Computed values

| compound | space group | case | functional | remark | result |
|---|---|---|---|---|---|
| BaCdBiF | No. 129 | - | SevenNet-l3i5+D3(BJ) (machine-learned potential) | - | softest optical mode frequency at q = 0 (negative if unstable) 28.11 1/cm |
| V4Rh5 | - | (100)-cut slab, ~8 Å thick ({110} of the parent cubic lattice) | MS-B86bl | - | calculated E_gap 0.00 eV |
| Ca2PbSnO6 | P21/c | (010) surface, 5.8 Å film | AM05 | - | E_vac − E_CBM 3.99 eV |
| C15b MgLaNi4 | - | magnesium-site lithium (Li_{Mg}), 1/4 substitution | PET-OMat-S (machine-learned potential) | - | substitution energy 0.19 eV |
| Pt5InBi | No. 123 | neutral indium vacancy (V_{In}), 28 atoms/cell | r2SCAN | - | average outward displacement of the defect's nearest neighbors -0.084 Å; largest atomic shift in the host crystal 0.097 Å |
| 2H-NbS2 | No. 194 | niobium-site iridium (Ir_{Nb}), 1/8 substitution | rev-vdW-DF2 | doubtful: the cells may differ in a second way, such as a distortion that only some of them made, so their differences needn't come from the stated change | density of states within about 0.4 eV of the Fermi energy 0.397 states/eV per atom |
| Nb2Co2GaAs | I-42d | - | PBEsol | - | hole eff. mass (directional harmonic avg.) 0.387 m_0 |
| CrRhAs | No. 189 | (10-10) face, film thickness 16.6 Å | r2SCAN | not the ground state | mean NN distance 2.505 Å; slab thickness between the outermost nuclei 15.38 Å; shortest nearest-neighbor distance 2.427 Å |
| MgPd2 | Pnma | (001) surface, 12.2 Å film | HSE06 | - | work function φ 4.07 eV |
| MgGeO3 ilmenite | - | magnesium-site tellurium (Te_{Mg}), 1/8 substitution | HSE06 | - | substitution energy 9.39 eV |
| AlN | F-43m | Co substituting for Al, 12.5% Co | mBJ | - | total spin magnetic moment of the cell 4.005 Bohr magnetons; highest spin moment of any atom 2.865 Bohr magnetons |
| Au | No. 229 | - | LDA | - | density of states within about 0.4 eV of the Fermi energy 0.285 states/eV per atom |
| Co2ZrSi2 | I4/mmm | Ga substituting for Zr, 1 in 5 | r2SCAN | - | substitution energy 4.33 eV |
| MgYSn2 | I-42m | - | TM | - | density of states within about 0.4 eV of the Fermi energy 0.289 states/eV per atom |
| SnGe8Si3 | C2 | Pb substituting for Ge (site 4 of 5), 1 in 24 | optPBE-vdW | - | calculated energy gap between occupied and unoccupied states 0.112 eV |
| Mg8RhAu3 | No. 12 | - | r2SCAN | - | density of states within about 0.4 eV of the Fermi energy 0.306 states/eV per atom; ΔH_mix relative to Mg2Rh (I4/mmm) and Mg2Au (I4/mmm) 9.822 meV atom⁻¹ |